Simulation summary

When lithium in an interstitial position neighboring scandium substituting for hafnium in m-HfO2 (charge +1, spin 1/2, about C1 symmetry, nucleus: Hf with 7 O at 2.04 to 2.21 Å, 2.21 Å from the atom with the most spin) is calculated with PBEsol on HSE06 geometries (remark: the isotropic part lacks core polarization), the isotropic ¹⁷⁷Hf hyperfine coupling a is -9.26 MHz and the axial ¹⁷⁷Hf hyperfine coupling b (A∥ = a + 2b) is -0.18 MHz.